Computed values

Task: estimate the LAK + Boltzmann transport with a constant mean free path result for face-centered cubic Li (relaxed using the r2SCAN functional) (remark: the same calculation in r2SCAN missed its lab check).
Answer: 295 K ordinary Hall coeff. (low field, − for electrons, + for holes) -1.16 ×10⁻¹⁰ m³/C

Q: What does RPBE + Boltzmann transport with electron-phonon scattering give for fluorite-type LuH2 (remark: the same calculation in r2SCAN missed its lab check on Hall coefficients for a constant mean free path)?
A: The 295 K ordinary Hall coeff. (low field, − for electrons, + for holes) is 0.110 ×10⁻¹⁰ m³/C and the 295 K carrier Hall mobility (phonon scattering only) is 0.83 cm²/(V s).

Q: What does r2SCAN + spin-orbit coupling + Boltzmann transport with a constant mean free path give for Ca5Pt3 (space group I4/mcm) (r2SCAN structure) (remark: the same calculation in r2SCAN missed its lab check)?
A: The ordinary low-field Hall coefficient R_H for B ∥ a at 295 K (negative for electrons) is 0.636 ×10⁻¹⁰ m³/C, the ordinary weak-field Hall coefficient at 295 K with the field along the c axis (negative for electron-like carriers) is 6.00 ×10⁻¹⁰ m³/C and the directional mean of the ordinary Hall coefficient for ω_cτ ≪ 1 at 295 K (R_H < 0 for electrons) is 2.42 ×10⁻¹⁰ m³/C.

Task: estimate the LAK + Boltzmann transport with a constant mean free path result for tetragonal BaNiSn3 (space group I4mm, #107) (relaxed using the r2SCAN functional) (remark: the same calculation in r2SCAN missed its lab check).
Answer: ordinary low-field Hall coefficient R_H for B ∥ a at 295 K (negative for electrons) 1.19 ×10⁻¹⁰ m³/C, ordinary weak-field Hall coefficient at 295 K with the field along the c axis (negative for electron-like carriers) 2.34 ×10⁻¹⁰ m³/C and directional mean of the ordinary Hall coefficient for ω_cτ ≪ 1 at 295 K (R_H < 0 for electrons) 1.57 ×10⁻¹⁰ m³/C

Q: What does r2SCAN + Boltzmann transport with a constant mean free path give for tetragonal Zr5Te4 (space group I4/m, #87) (relaxed using the r2SCAN functional) (remark: this method missed its lab check; a component's sign depends on the scattering that is assumed; the bands' parts of the mean Hall coefficient nearly cancel, so unequal scattering could change even its sign)?
A: The ordinary low-field Hall coefficient R_H for B ∥ a at 295 K (negative for electrons) is -0.287 ×10⁻¹⁰ m³/C, the ordinary weak-field Hall coefficient at 295 K with the field along the c axis (negative for electron-like carriers) is 4.71 ×10⁻¹⁰ m³/C and the directional mean of the ordinary Hall coefficient for ω_cτ ≪ 1 at 295 K (R_H < 0 for electrons) is 1.38 ×10⁻¹⁰ m³/C.

Task: estimate the PBEsol + Boltzmann transport with a constant relaxation time result for filled skutterudite LaRu4P12 (relaxed using the r2SCAN functional) (remark: the same calculation in r2SCAN missed its lab check on Hall coefficients for a constant mean free path).
Answer: 295 K ordinary Hall coeff. (low field, − for electrons, + for holes) 7.53 ×10⁻¹⁰ m³/C

Task: estimate the HSE06 + Boltzmann transport with a constant mean free path result for tetragonal Ba3Rh4Ge16 (space group I4/mmm, #139) (relaxed using the r2SCAN functional) (remark: the same calculation in r2SCAN missed its lab check).
Answer: ordinary low-field Hall coefficient R_H for B ∥ a at 295 K (negative for electrons) 2.12 ×10⁻¹⁰ m³/C, ordinary weak-field Hall coefficient at 295 K with the field along the c axis (negative for electron-like carriers) 1.95 ×10⁻¹⁰ m³/C and directional mean of the ordinary Hall coefficient for ω_cτ ≪ 1 at 295 K (R_H < 0 for electrons) 2.06 ×10⁻¹⁰ m³/C

Q: What does PBEsol + Boltzmann transport with a constant relaxation time give for L12 YPd3 (space group Pm-3m) (r2SCAN structure) (remark: the same calculation in r2SCAN missed its lab check on Hall coefficients for a constant mean free path)?
A: The 295 K ordinary Hall coeff. (low field, − for electrons, + for holes) is 0.988 ×10⁻¹⁰ m³/C.

Task: estimate the r2SCAN + Boltzmann transport with a constant mean free path result for orthorhombic WCoP (space group Pnma, #62) (after r2SCAN structural relaxation, unit cell with b < a < c) (remark: this method missed its lab check; the mean Hall coefficient's sign depends on the scattering that is assumed; the bands' parts of the mean Hall coefficient nearly cancel, so unequal scattering could change even its sign; so anisotropic that a polycrystal's value can lie far from the mean).
Answer: ordinary low-field Hall coefficient R_H for B ∥ a at 295 K (negative for electrons) 1.39 ×10⁻¹⁰ m³/C, ordinary Hall coefficient R_0 at 295 K in a weak field parallel to b (negative for electron-like carriers) -4.54 ×10⁻¹⁰ m³/C, ordinary weak-field Hall coefficient at 295 K with the field along the c axis (negative for electron-like carriers) -0.926 ×10⁻¹⁰ m³/C and directional mean of the ordinary Hall coefficient for ω_cτ ≪ 1 at 295 K (R_H < 0 for electrons) -1.36 ×10⁻¹⁰ m³/C

Task: estimate the r2SCAN + Boltzmann transport with a constant mean free path result for orthorhombic Rh2Ge (space group Pnma, #62) (after r2SCAN structural relaxation, unit cell with b < a < c) (remark: this method missed its lab check; the bands' parts of the mean Hall coefficient nearly cancel, so unequal scattering could change even its sign).
Answer: ordinary low-field Hall coefficient R_H for B ∥ a at 295 K (negative for electrons) 1.81 ×10⁻¹⁰ m³/C, ordinary Hall coefficient R_0 at 295 K in a weak field parallel to b (negative for electron-like carriers) -1.39 ×10⁻¹⁰ m³/C, ordinary weak-field Hall coefficient at 295 K with the field along the c axis (negative for electron-like carriers) -4.07 ×10⁻¹⁰ m³/C and directional mean of the ordinary Hall coefficient for ω_cτ ≪ 1 at 295 K (R_H < 0 for electrons) -1.22 ×10⁻¹⁰ m³/C

Task: estimate the HSE06 + Boltzmann transport with a constant relaxation time result for CsCl-type LuCd (relaxed using the r2SCAN functional) (remark: the same calculation in r2SCAN missed its lab check on Hall coefficients for a constant mean free path; the mean Hall coefficient's sign depends on the scattering that is assumed).
Answer: 295 K ordinary Hall coeff. (low field, − for electrons, + for holes) 0.652 ×10⁻¹⁰ m³/C

Q: What does r2SCAN + Boltzmann transport with a constant relaxation time give for LuAgSn (space group P63mc) (r2SCAN structure) (remark: this method missed its lab check on Hall coefficients for a constant mean free path; the mean Hall coefficient's sign depends on the scattering that is assumed; so anisotropic that a polycrystal's value can lie far from the mean)?
A: The ordinary low-field Hall coefficient R_H for B ∥ a at 295 K (negative for electrons) is 16.1 ×10⁻¹⁰ m³/C, the ordinary weak-field Hall coefficient at 295 K with the field along the c axis (negative for electron-like carriers) is 28.8 ×10⁻¹⁰ m³/C and the directional mean of the ordinary Hall coefficient for ω_cτ ≪ 1 at 295 K (R_H < 0 for electrons) is 20.3 ×10⁻¹⁰ m³/C.

Q: What does HSE06 + Boltzmann transport with a constant relaxation time give for Hf2NiP (space group P21/m) (r2SCAN structure, axes b < a < c) (remark: the same calculation in r2SCAN missed its lab check on Hall coefficients for a constant mean free path; a component's sign depends on the scattering that is assumed; so anisotropic that a polycrystal's value can lie far from the mean)?
A: The directional mean of the ordinary Hall coefficient for ω_cτ ≪ 1 at 295 K (R_H < 0 for electrons) is 2.08 ×10⁻¹⁰ m³/C.

Q: What does r2SCAN + Boltzmann transport with electron-phonon scattering give for δ′-NbN (remark: this method missed its lab check on Hall coefficients for a constant mean free path)?
A: The ordinary low-field Hall coefficient R_H for B ∥ a at 295 K (negative for electrons) is 0.923 ×10⁻¹⁰ m³/C, the ordinary weak-field Hall coefficient at 295 K with the field along the c axis (negative for electron-like carriers) is -1.31 ×10⁻¹⁰ m³/C, the directional mean of the ordinary Hall coefficient for ω_cτ ≪ 1 at 295 K (R_H < 0 for electrons) is 0.179 ×10⁻¹⁰ m³/C and the phonon-limited Hall mobility at 295 K from direction-averaged transport coefficients is 1.0 cm²/(V s).

Task: estimate the LAK + Boltzmann transport with a constant relaxation time result for orthorhombic NbRuP (space group Pnma, #62) (after r2SCAN structural relaxation, unit cell with b < a < c) (remark: the same calculation in r2SCAN missed its lab check on Hall coefficients for a constant mean free path; so anisotropic that a polycrystal's value can lie far from the mean).
Answer: ordinary low-field Hall coefficient R_H for B ∥ a at 295 K (negative for electrons) -0.825 ×10⁻¹⁰ m³/C, ordinary Hall coefficient R_0 at 295 K in a weak field parallel to b (negative for electron-like carriers) -9.69 ×10⁻¹⁰ m³/C, ordinary weak-field Hall coefficient at 295 K with the field along the c axis (negative for electron-like carriers) -11.8 ×10⁻¹⁰ m³/C and directional mean of the ordinary Hall coefficient for ω_cτ ≪ 1 at 295 K (R_H < 0 for electrons) -7.43 ×10⁻¹⁰ m³/C

Task: estimate the r2SCAN + spin-orbit coupling + Boltzmann transport with a constant mean free path result for orthorhombic Mo2BC (space group Cmcm, #63) (geometry optimized at the r²SCAN level, axis convention c < a < b) (remark: the same calculation in r2SCAN missed its lab check; the lattice has imaginary phonons at 295 K in one or more functionals; so anisotropic that a polycrystal's value can lie far from the mean).
Answer: ordinary low-field Hall coefficient R_H for B ∥ a at 295 K (negative for electrons) -1.55 ×10⁻¹⁰ m³/C, ordinary Hall coefficient R_0 at 295 K in a weak field parallel to b (negative for electron-like carriers) -1.72 ×10⁻¹⁰ m³/C, ordinary weak-field Hall coefficient at 295 K with the field along the c axis (negative for electron-like carriers) -2.91 ×10⁻¹⁰ m³/C and directional mean of the ordinary Hall coefficient for ω_cτ ≪ 1 at 295 K (R_H < 0 for electrons) -2.06 ×10⁻¹⁰ m³/C